First-principles data

RPBE//rev-vdW-DF2 run on reaction Ta(N(CH3)2)4(NH2)* + H* → Ta(N(CH3)2)3(NH2)* + HN(CH3)2* on N-terminated ε-TaN(10-11) (remark: a much lower path may exist) finished: activation barrier from reactants adsorbed at infinite separation = 2.76 eV
rev-vdW-DF2 run on reaction Ir(EtCp)(chd)* + O* → Ir(EtCp)* + cyclo[CH(O)CHCH2CH2CHCH]* on Ir(111), chd: 1,3-cyclohexadiene (remark: this method missed its lab check; the path may rise further; only an estimate, as no saddle converged) finished: activation barrier from reactants adsorbed at infinite separation = 1.17 eV
RPBE//rev-vdW-DF2 run on *C6H6 + *O → *cyclo[CCHCHCHCHCH] + *OH on the (211) facet of Rh finished: activation barrier from reactants adsorbed at infinite separation = 1.75 eV
RPBE//rev-vdW-DF2 run on reaction between the adsorbates Ti(N(CH3)2)2Cl2 and Al(CH3)3 that leaves Ti(N(CH3)2)2Cl and Al(CH3)3Cl bound to the aluminum-terminated (110) face of Al3Ti (remark: only an estimate, as no saddle converged) finished: activation barrier from reactants adsorbed at infinite separation = 0.36 eV
rev-vdW-DF2 run on reaction CH2NC(CH3)NC* + O* → CHNC(CH3)NC* + OH* on the Co(0001) surface (remark: this method missed its lab check) finished: activation barrier from reactants adsorbed at infinite separation = 1.03 eV
RPBE//rev-vdW-DF2 run on reaction between surface-bound SiCH3 and H that leaves CH4 and Si adsorbed on a δ-Ni2Si(100) surface terminated by nickel (Miller indices for b < a < c) finished: activation barrier from reactants adsorbed at infinite separation = 2.03 eV
r²SCAN+rVV10//rev-vdW-DF2 run on reaction MoCl4* + Zn* → MoCl3* + ZnCl* on the Mo(110) surface (remark: the same calculation in rev-vdW-DF2 missed its lab check; only an estimate, as no saddle converged; the top lies below the separated reactants or products) finished: activation barrier from reactants adsorbed at infinite separation = 0.85 eV
rev-vdW-DF2 run on reaction Ru(C2H5)* + O* → Ru(C2H4)* + OH* on the Ru(10-15) surface (remark: this method missed its lab check) finished: activation barrier from reactants adsorbed at infinite separation = 1.31 eV
r²SCAN+rVV10//rev-vdW-DF2 run on the reaction W(CH3)F5* + H* → WF5* + CH4* on W(110) (remark: the same calculation in rev-vdW-DF2 missed its lab check; only an estimate, as no saddle converged) finished: activation barrier from reactants adsorbed at infinite separation = 0.12 eV
rev-vdW-DF2 run on the reaction Ru(acac)2* + H* → Ru(acac)* + Hacac* on Al-terminated RuAl(100), Hacac: acetylacetone (enol), acac: acetylacetonate (remark: this method missed its lab check; only an estimate, as no saddle converged) finished: activation barrier from reactants adsorbed at infinite separation = 2.32 eV
rev-vdW-DF2 run on conversion of Al(N(CH3)2)3 and TaF5 into Al(N(CH3)2)3F and TaF4 (all adsorbed) on the aluminum-terminated (110) face of Al3Ta (remark: this method missed its lab check; the barrier may be too low, as DFT didn't follow the whole path) finished: activation barrier from reactants adsorbed at infinite separation = 0.79 eV
rev-vdW-DF2 run on Co(C2H5)Cl* + H* -> CoCl* + C2H6* on Al/Co-terminated CoAl (110) (remark: this method missed its lab check; the program warned about an electronic state; only an estimate, as no saddle converged) finished: activation barrier from reactants adsorbed at infinite separation = 0.45 eV
r²SCAN+rVV10//rev-vdW-DF2 run on reaction Al(C2H5)* + H* → Al* + C2H6* on Al/Ni-terminated NiAl(110) (remark: the same calculation in rev-vdW-DF2 missed its lab check) finished: activation barrier from reactants adsorbed at infinite separation = 1.87 eV
optB88-vdW//rev-vdW-DF2 run on the reaction Ti(CH3)Cl3* + H* → TiCl3* + CH4* on N/Ti-terminated TiN(100) (remark: the same calculation in rev-vdW-DF2 missed its lab check) finished: activation barrier from reactants adsorbed at infinite separation = 0.53 eV
optB88-vdW//rev-vdW-DF2 run on the reaction MoNCl4* + H* → MoNCl3* + HCl* on Mo/N-terminated β-Mo2N(001) (remark: the same calculation in rev-vdW-DF2 missed its lab check; the saddle is only one stage's, and another may be higher; DFT didn't follow the whole path; the saddle is mainly another motion than the bond's breaking) finished: activation barrier from reactants adsorbed at infinite separation = 2.50 eV
RPBE//rev-vdW-DF2 run on elementary step HCl* + O* → OH* + Cl* on CoSi2(111) with Si termination finished: activation barrier from reactants adsorbed at infinite separation = 0.04 eV
rev-vdW-DF2 run on reaction Sc(acac)* + H* → Sc* + Hacac* on Al/Sc-terminated Al3Sc(111), Hacac: acetylacetone (enol), acac: acetylacetonate (remark: this method missed its lab check; the saddle is only one stage's, and another may be higher; the barrier may be too low, as DFT didn't follow the whole path; DFT didn't follow the whole path) finished: activation barrier from reactants adsorbed at infinite separation = 3.58 eV
rev-vdW-DF2 run on reaction TiF4* + SiH3* → TiF3* + SiH3F* on Si-terminated C49-TiSi2(021) (axes a < c < b) (remark: this method missed its lab check; only an estimate, as no saddle converged; further bonds break past the saddle) finished: activation barrier from reactants adsorbed at infinite separation = 0.55 eV
RPBE//rev-vdW-DF2 run on reaction dmap* + NH3* → Hdmap* + NH2* on Ni(111), Hdmap: 1-dimethylamino-2-propanol, dmap: 1-dimethylamino-2-propoxide finished: activation barrier from reactants adsorbed at infinite separation = 1.18 eV
rev-vdW-DF2 run on the reaction MoO(OH)Br2* + H* → MoOBr2* + H2O* on Si-terminated hexagonal MoSi2(10-11) (remark: this method missed its lab check; only an estimate, as no saddle converged) finished: activation barrier from reactants adsorbed at infinite separation = 1.21 eV
optB88-vdW//rev-vdW-DF2 run on the reaction Co(tmeda)Cl2* + Si* → Co(tmeda)Cl* + SiCl* on Co/Si-terminated CoSi(100) precovered with 14.1 Si per nm², 1.56 nm² cell, tmeda: tetramethylethylenediamine (remark: the same calculation in rev-vdW-DF2 missed its lab check on clean surfaces' barriers; the surface itself rearranges; an adsorbed state may be short-lived) finished: activation barrier from reactants adsorbed at infinite separation = 0.47 eV